Calculated properties

According to DFT-PBEsol, Be₂TeS in P4̄m2 has a bulk modulus of 74 GPa. According to DFT-PBEsol, half-Heusler MgAuSn has a bulk modulus of 78 GPa. At the DFT-r2SCAN level, TaNbMo2 in P2/m shows a bulk modulus of 230 GPa. At the DFT-PBEsol level, Li₂AgAl in F4̄3m shows a bulk modulus of 56 GPa.